Computed values

At the HSE level, the Ni_Ga defect in β-Ga2O3 in #12 (charge 0, spin 1/2, on the Ga site with 6 O at a mean 2.00 Å, about C1 symmetry, nucleus: Ga with 6 O at 1.90 to 2.12 Å, 3.04 Å from the atom with the most spin) (remark: the isotropic part lacks core polarization) shows an isotropic hf interaction constant a of ⁶⁹Ga of -13.0 MHz and a dipolar hyperfine coupling T(⁶⁹Ga) (A∥ = A_iso + 2T) of -0.59 MHz.
At the PBEsol on HSE06 geometries level, the (H_i–Fe_Ga) defect complex in wurtzite GaN (charge 0, spin 2, about Cs symmetry, nucleus: Ga with 4 N at 1.93 to 1.95 Å, 3.24 Å from the atom with the most spin, mean of 2 alike) (remark: the isotropic part lacks core polarization) shows an isotropic hf interaction constant a of ⁶⁹Ga of 17.3 MHz and a dipolar hyperfine coupling T(⁶⁹Ga) (A∥ = A_iso + 2T) of 1.52 MHz.
According to PBEsol on HSE06 geometries, the (V_P–V_Ga) defect complex in zinc-blende GaP in #216 (charge +1, spin 1/2, about Cs symmetry, nucleus: Ga with 4 P at 2.35 to 2.38 Å, 2.35 Å from the atom with the most spin) (remark: the isotropic part lacks core polarization) has an isotropic hf interaction constant a of ⁶⁹Ga of -30.4 MHz and a dipolar hyperfine coupling T(⁶⁹Ga) (A∥ = A_iso + 2T) of -1.32 MHz.
According to DD-PBE0 on HSE06 geometries, interstitial C in zinc-blende GaAs in F-43m (charge 0, spin 1, about Cs symmetry, nucleus: Ga with 4 As at 2.41 to 2.44 Å, 3.52 Å from the atom with the most spin, mean of 2 alike) (remark: the isotropic part lacks core polarization) has an isotropic hf interaction constant a of ⁶⁹Ga of 67.4 MHz and a dipolar hyperfine coupling T(⁶⁹Ga) (A∥ = A_iso + 2T) of 6.24 MHz.